Computed values

* HfSSe (space group P2/m, No. 10), +1% uniaxial strain along [001]: PET-OMat-S+D3(BJ) (machine-learned potential) (remark: without LO-TO splitting) highest Γ-point phonon frequency 314 1/cm